DFT results

Cu<sub>4</sub>Si (I4/m, tetragonal), (110) facet, film thickness 4.0 Å; PBEsol; density of states within about 0.2 eV of the Fermi level 0.499 states/eV per atom
NTiV (P4/nmm, tetragonal), (100) facet, film thickness 6.0 Å; PBEsol; density of states within about 0.2 eV of the Fermi level 0.804 states/eV per atom
Cu2Sb2S5 (C2/m); HSE06+D3(BJ); density of states within about 0.2 eV of the Fermi level 0.440 states/eV per atom
Au<sub>3</sub>In<sub>4</sub>Sb<sub>2</sub> (Immm, orthorhombic), (100) facet, film thickness 9.3 Å; HISS; density of states within about 0.2 eV of the Fermi level 0.268 states/eV per atom
HT-TiPtGe (Pnma), (010) surface, 7.7 Å film; r2SCAN+SOC; density of states within about 0.2 eV of the Fermi level 0.732 states/eV per atom
FePRe (Pnma, orthorhombic), (010) facet, film thickness 3.7 Å; LDA; density of states within about 0.2 eV of the Fermi level 1.240 states/eV per atom; spin polarisation near the Fermi level -51.55 %; largest spin moment on one atom 2.318 μB
Se<sub>6</sub>Sn<sub>5</sub> (C2/m, monoclinic), (010) facet, film thickness 12.3 Å; PBEsol; density of states within about 0.2 eV of the Fermi level 0.282 states/eV per atom
CoMn<sub>2</sub>Sn (F-43m, cubic); PBEsol (remark: doubtful); density of states within about 0.2 eV of the Fermi level 1.067 states/eV per atom; mean Fermi velocity 1.026 10⁵ m/s; spin polarisation near the Fermi level 85.73 %; largest spin moment on one atom 2.970 μB
HfCuZn (P-6m2), (11-20) surface, 12.8 Å film; r2SCAN+SOC; density of states within about 0.2 eV of the Fermi level 0.801 states/eV per atom
CHfNZr (I-4m2, tetragonal), (100) facet, film thickness 9.2 Å; HSE06; density of states within about 0.2 eV of the Fermi level 0.132 states/eV per atom
Bi<sub>3</sub>Sb<sub>2</sub>Te<sub>2</sub> (C2/m, monoclinic), (100) facet, film thickness 21.6 Å; MVS; density of states within about 0.2 eV of the Fermi level 0.233 states/eV per atom
Ti6NO (P-31c), (10-10) surface, 8.9 Å film; r2SCAN+D3(BJ); density of states within about 0.2 eV of the Fermi level 0.724 states/eV per atom
Mo2Se3Te (Pm), sheet, 3 layers; r2SCAN+rVV10; density of states within about 0.2 eV of the Fermi level 0.156 states/eV per atom
NbPd<sub>2</sub>Pt<sub>4</sub> (C2/m, monoclinic), (110) facet, film thickness 10.7 Å; PBEsol; density of states within about 0.2 eV of the Fermi level 0.730 states/eV per atom
RhSbV (F-43m, cubic); WC; density of states within about 0.2 eV of the Fermi level 0.898 states/eV per atom; mean Fermi velocity 1.653 10⁵ m/s; spin polarisation near the Fermi level 99.64 %; largest spin moment on one atom 0.994 μB
Ag<sub>2</sub>Al<sub>4</sub>Cu (Imm2, orthorhombic), (110) facet, film thickness 11.3 Å; r2SCAN+D3(BJ); density of states within about 0.2 eV of the Fermi level 0.299 states/eV per atom
HfNiPtZn (I-4m2, tetragonal), (100) facet, film thickness 4.0 Å; PBEsol; density of states within about 0.2 eV of the Fermi level 0.482 states/eV per atom
GaTi<sub>3</sub> (Pmmn, orthorhombic), (100) facet, film thickness 6.9 Å; HISS; density of states within about 0.2 eV of the Fermi level 0.809 states/eV per atom
Mg2Au3Bi (P4/mmm), (110) surface, 9.4 Å film; HSE12s (remark: doubtful); density of states within about 0.2 eV of the Fermi level 0.273 states/eV per atom
MoTa<sub>2</sub> (C2/m, monoclinic), (100) facet, film thickness 16.0 Å; r2SCAN; density of states within about 0.2 eV of the Fermi level 0.992 states/eV per atom
AlFeHfRh, (110)-oriented slab, thickness: approx. 9 Å; HSE06; density of states within about 0.2 eV of the Fermi level 0.278 states/eV per atom; spin polarisation near the Fermi level 26.01 %; largest spin moment on one atom 2.575 μB
LaPdSiZn<sub>2</sub> (Imm2, orthorhombic), (100) facet, film thickness 8.5 Å; HISS; density of states within about 0.2 eV of the Fermi level 0.341 states/eV per atom
Hf<sub>2</sub>IrTa (P4/mmm, tetragonal); PBEsol; density of states within about 0.2 eV of the Fermi level 0.856 states/eV per atom; mean Fermi velocity 3.833 10⁵ m/s; elastic constant C11 206.3 GPa; elastic constant C12 210.0 GPa; elastic constant C13 143.8 GPa; elastic constant C33 225.8 GPa
TiV3 (Cmcm), (110) surface, 9.9 Å film; MS1; density of states within about 0.2 eV of the Fermi level 1.387 states/eV per atom